We ran r²SCAN+D4 on the (20-1) surface of antimony telluroiodide in C2/m and found that its surface energy per unit area is 0.12 J/m². When CaNd3Sc4Te8 in R3m is calculated with r2SCAN, the shear modulus G is 32 GPa and the tensile modulus is 82 GPa. When brannerite-type cadmium metavanadate (gap: HSE06, wavelength: 193, period: 100, width: 30, height: 150) is calculated with Meep, on r²SCAN with the gap of HSE06, the wire-grid PER at 193 nm is 42.6 dB and the wire-grid transmission for the passed polarisation at 193 nm is 29 %. We ran r²SCAN+rVV10 on Cs2BaGeCl6 in P21/c and found that its heat of formation is -2.10 eV atom⁻¹. When the (001) surface of Ca16Zr6TiSn9N32 in C2/m is calculated with r2SCAN, the surface energy per unit area is 0.95 J/m². We ran phonons alone in PBEsol, at 300 K on Y3As2Se in Immm and found that its electron mean free path at 300 K is 13.2 nm. When Li2CuVS4 in Pma2 is calculated with r2SCAN, the heat of formation is -1.08 eV atom⁻¹. We ran r2SCAN on NbV2 in P63/mmc and found that its magnetization M is 0.00 Bohr magnetons per atom. When La3BiO7 in Cmcm is calculated with r2SCAN, the κ_L along the highest-κ direction at 300 K (r2SCAN, BTE) is 4.10 W/m-K. When pyrochlore gadolinium hafnate is calculated with HSE06, the calculated minimum direct energy gap is 5.04 eV and the bandgap calculated with spin–orbit coupling (SOC) is 4.97 eV. We ran r2SCAN on AgZn2GaSe4 in Pc and found that its heat of formation is -0.68 eV atom⁻¹. We ran r²SCAN+U+rVV10 on BeCo2O4 in P63mc and found that its volume is 8.1 Å3/atom.